DFT results

Compound & Space group & Functional & Remark & Highest-frequency Γ mode without LO–TO splitting [cm-1] \\
\hline
ordered WSi0.5Ge0.5 & P2/m & PBEsol & without LO-TO splitting & 364 \\